Computed values

Compound; Space group; Case; Functional; Remark; Result
gallium nitride; -; phosphorus substituting for nitrogen paired with a gallium vacancy defect, lowest-energy structure taken separately for each charge; HSE; not checked against measurements; "trace of the relaxation volume tensor for q = -3, E_F at the VBM 12.3 Å³; relaxation volume ΔV_rel of the -3 charge state, Fermi energy at the conduction band edge -6.0 Å³; ∂E^f/∂ε_biax, (001) plane, tensile ε > 0, q = -3, E_F = VBM -149 meV/%; rate of change of the formation energy with uniaxial-stress tensile strain along [100], q = -3, Fermi energy at the valence band edge, lowest value over orientations -69 meV/%; maximum strain derivative of the defect formation energy over orientations, uniaxial tension along [100], charge state -3, Fermi level at the VBM -41 meV/%"
antiparallel bilayer of SnSe2 on GaSe with its upper layer shifted 1/6 of the cell's long diagonal from AbbA AcB stacking; -; sites lettered from the bottom, anions in capitals, strained to a common lattice, AbbA BaC is at 1/3; r²SCAN+rVV10; not checked against measurements; "energy with respect to the AbbA BaC stacking configuration 44.58 meV per unit cell; interlayer spacing d (between the facing atomic planes) 3.623 Å; potential step (top vacuum minus bottom vacuum) -40.7 mV"
SiH2 adsorbed on Ir(111)-(2×2)-O with 0.25 ML O in fcc hollows; -; undissociated, 0.98 molecules/nm²; r²SCAN+rVV10; "not checked against measurements; at best metastable, as a reacted form is lower in r2SCAN+rVV10; a bond of the surface opens"; adsorption energy (negative if bound) -4.68 eV
gaseous iPrOH; -; name: isopropanol; binary-encounter-Bethe (BEB) theory on Hartree-Fock orbitals with an ωB97M-V threshold; not checked against measurements; peak position of the electron-impact ionization cross section 82 eV
monoclinic hafnium oxide; -; niobium substituting for hafnium paired with hydrogen in an interstitial position, charge 0, C1 symmetry, local vibrational mode: the 2nd highest of 3; HSE06 at r²SCAN's lattice; -; vibrational frequency in the harmonic approximation 1239 cm⁻¹
bare Ru(0001) slab; -; "reaction Hf(MeCp)2Me(OMe) → C14H19HfO* + H* (by C-H scission; Hf(MeCp)2Me(OMe) = methoxo(methyl)bis(methylcyclopentadienyl)hafnium) at a full inhibitor layer of acetic acid (bound by AcOH → C2H3O2* + ½ H2; 7.6 per nm²), less one molecule per cell,, supercell area 1.57 nm², p_gas = 10 Pa"; transition-state theory on r²SCAN+rVV10; "not checked against measurements; with estimated vibrations"; "Arrhenius activation energy E_a with the adsorbed state as initial state, T = 250 °C 1.68 eV; log10 of the attempt frequency for reaction from the adsorbed state in s⁻¹ at 250 °C 10.5; lg(k/s⁻¹) for the reaction starting from the adsorbed state, 250 °C -5.7; lg of the reactive collision probability at the surface at 250 °C -19.5"
homogeneous gas reaction IrH(CO)4 + SiH2 → Ir(SiH3)(CO)4 (bond insertion); -; -; ωB97X-D3(BJ); -; "length of the first reactant's iridium–hydrogen bond undergoing reaction 1.62 Å; Mayer bond order of the reacting Ir-H bond in the first reactant 0.76; q(Ir) (Hirshfeld, reactant 1) -0.02 e"
cuprous oxide; Pn-3m; antimony substituting for copper; G0W0@r²SCAN + r²SCAN relaxation energies; "spin-orbit coupling matters here, and is left out; a charge may not be stable; not converged with the cell's size; not checked against measurements"; (−/2−) level relative to the valence band maximum 1.67 eV